Computed values

| Compound | Symmetry | Case | Method | Remark | Result |
|---|---|---|---|---|---|
| orthorhombic ZnSr₂S₃ | Pnma | As_S (site 2 of 3), site fraction 1/24 | HSE | - | unit-cell parameter a 8.503 Å; cell parameter along the b axis 4.099 Å; c 16.44 Å; mean dopant–nearest-neighbour distance 2.458 Å; change in cell volume per atom 0.683 % |
| Bi2Ge2O7 | C2/m | - | HSE | - | unit-cell parameter a 7.283 Å; cell parameter along the b axis 9.312 Å; c 4.925 Å; crystal density 6.821 g/cm³; mean distance to the closest neighbouring atom 1.847 Å; lattice angle β of the conventional cell 100.2 degrees |
| FeSnPb2O6 | R3 | - | rVV10 | doubtful: the cell and its end members may not have kept one structure | mixing enthalpy with respect to R3̄ FePbO₃ and R3̄ SnPbO₃ 36.20 meV per atom |
| (001) monoclinic Nb₉Ta₂ surface | C2/m | slab thickness = 6.2 Å | HSE | - | work function Φ 3.69 eV |
| (110) tetragonal NiRu₂Sc₃ surface | P4/mmm | slab thickness = 4.5 Å | HSE | - | density of states within about 0.2 eV of the Fermi energy 0.386 states/eV per atom |
| MgNb4O10 | P1 | Zr substituting for Nb (site 4 of 4), 1 in 8 | r2SCAN-L | doubtful: it includes the strain energy of another functional's geometry | substitutional energy -2.13 eV |
| ordered In₀.₅Ga₀.₅Te | - | ultrathin sheet | HSE | - | conduction band minimum below the vacuum level 3.71 eV |
| ThSi2-type YSi2 | I41/amd | Zr substituting for Y, 1 in 10 | AM05 | - | density of states within about 0.4 eV of the Fermi energy 0.442 states/eV per atom |